DFT results

We ran HSE on Ga on Mg's site next to interstitial H in MgO (Fm-3m) (charge +1, spin 1/2, about C4v symmetry, nucleus: Mg with 6 O at 1.93 to 2.12 Å, 2.97 Å from the atom with the most spin) (remark: this charge is never the stable one) and found that its CQ(²⁵Mg) is -6.78 MHz, its EFG asymmetry parameter η is 0.00, its N↑ − N↓ in the atom's Voronoi cell is 0.012 electrons, its s-orbital spin population in the atom's PAW sphere is 0.004 electrons, its l = 1 component of the spin population in the atom's PAW sphere is 0.004 electrons and its d-orbital spin population in the atom's PAW sphere is 0.002 electrons.